Simulation summary

Within N12-SX, ordered CaPb2Te1.5Se1.5 in Pmmm is found to have a theoretical band gap E_g of 1.34 eV.
Within HSEsol, a thin film exposing the (001) face of Br2 Ga1 (≈10 Å thick, Br → Cl substitution at the outermost Br sites) is found to have a theoretical band gap E_g of 4.10 eV.
A thin film exposing the (100) face of As1 Y1 Zr1 (≈8-Å-thick layer, indices in the ordered crystal's lattice basis) was studied in HISS, where its theoretical band gap E_g equals 0.00 eV.
Cu1 Pt1 Zn3 in C2/c was studied in HISS, where its theoretical band gap E_g equals 0.00 eV.
Within HSE06, a (100)-oriented Al1 O4 W1 surface in Cmmm (15.9 Å thick film) is found to have a theoretical band gap E_g of 0.00 eV.
Within HSE06, a (10-10)-oriented Ni1 Si1 Ta1 surface in P-62m (21.2 Å thick film) is found to have a theoretical band gap E_g of 0.00 eV.
The (11-20) surface of Sc4Zn3Al in R-3m (11.7 Å film) was studied in HSE06, where its theoretical band gap E_g equals 0.00 eV.
A thin film exposing the (001) face of Ir1 Ni1 O4 (about 10 Å thick, orientation given in the ordered crystal's axes, with nitrogen in place of the outermost oxygen) was studied in HSE06 (remark: doubtful), where its theoretical band gap E_g equals 0.32 eV.
Within mBEEF, ZrMo3C2N2 in C2/m is found to have a theoretical band gap E_g of 0.00 eV.
The (110) surface of half-Heusler MgCuSb in F-43m (8.7 Å film) was studied in PBEsol, where its theoretical band gap E_g equals 0.00 eV.
a (110)-oriented Cu1 Hf1 Ti1 surface in P4/nmm (8.6 Å thick film) was studied in HSE06, where its theoretical band gap E_g equals 0.00 eV.
Within vdW-DF3-opt2, the (11-20) surface of LiGeBiTe3 in P3m1 (8.5 Å film) is found to have a theoretical band gap E_g of 0.84 eV.
Within HSE06, a thin film exposing the (11-20) face of Al2 Ca1 Pt1 (about 9 Å thick, orientation given in the ordered crystal's axes, with indium in place of the outermost aluminum) is found to have a theoretical band gap E_g of 0.00 eV.
Within HSEsol+SOC, a (110)-oriented Ag1 In1 La1 Sr1 surface in F-43m (5.5 Å thick film) is found to have a theoretical band gap E_g of 0.00 eV.
A 2D sheet of ordered Hf0.6Zr0.4S0.2Se1.8 in Cm (2-layer-thick film) was studied in HSE12, where its theoretical band gap E_g equals 1.44 eV.
Within mBEEF, Co1 Ni3 in C2/m is found to have a theoretical band gap E_g of 0.00 eV.